{"compound": "CrTe2 (chromium ditelluride)", "space_group": "No. 58", "method": "PBEsol+DMFT", "remark": "not the ground state", "calculated band gap [eV]": 0.00}
{"compound": "Al4TeSe5", "space_group": "No. 5", "method": "evGW0@PBEsol", "calculated band gap [eV]": 1.85}
{"compound": "Pt-Cu-Au compound Pt2Cu3Au3", "space_group": "No. 10", "method": "vdW-DF-cx", "calculated band gap [eV]": 0.00}
{"compound": "C17H15NO4", "space_group": "No. 1", "method": "HSE06+D3", "calculated band gap [eV]": 3.63}
{"compound": "Mg8SeTe7", "space_group": "Pmm2", "method": "HSE06", "calculated band gap [eV]": 3.00}
{"compound": "scandium carbide Sc4C3", "space_group": "No. 220", "system": "-2.4% biaxial strain in the (110) plane, other dimensions held", "method": "r2SCANh", "calculated band gap [eV]": 0.87}
{"compound": "cesium lithium cadmium selenide CsLiCdSe2", "space_group": "No. 5", "method": "HSE06", "calculated band gap [eV]": 2.64}
{"compound": "MnTiF6 (manganese fluorotitanate)", "space_group": "No. 2", "system": "-1% biaxial strain in the (010) plane", "method": "HSE06", "calculated band gap [eV]": 3.45}